Task: estimate the r2SCAN+rVV10 result for PaAu2Cs2Te4 (No. 12).
Answer: electron effective mass 8.00 m_e

Q: What does DFT (r2SCAN) give for SrNpTaO6 (P-31c)?
A: The electron effective mass is 7.40 m_e.

Task: estimate the DFT (r2SCAN) result for Bi2Ba5O10 (No. 9).
Answer: electron effective mass 0.74 m_e

Task: estimate the r2SCAN+rVV10 result for YErCl3 (No. 12).
Answer: electron effective mass 1.30 m_e

Task: estimate the r2SCAN+rVV10 result for Al(SO4)(OH)·3H2O (P-1).
Answer: electron effective mass 0.52 m_e

Task: estimate the r2SCAN+U result for MoTaSr2O6 (No. 87).
Answer: electron effective mass 0.70 m_e

Task: estimate the DFT (r2SCAN) result for TiLaSe3 (No. 62).
Answer: electron effective mass 2.80 m_e

Task: estimate the DFT (r2SCAN) result for Pu3YLi4S8 (No. 166).
Answer: electron effective mass 6.00 m_e